r2SCAN+rVV10 gives orthorhombic PtRbCsP2 in Cmcm (element: Rb) a minimum r2SCAN+vdW frequency of the Γ-point optical and cell-doubling zone-boundary phonons of 21 cm^-1.

r2SCAN+rVV10 gives orthorhombic PdRb2P2 in Cmcm (element: Rb) a minimum r2SCAN+vdW frequency of the Γ-point optical and cell-doubling zone-boundary phonons of 34 cm^-1.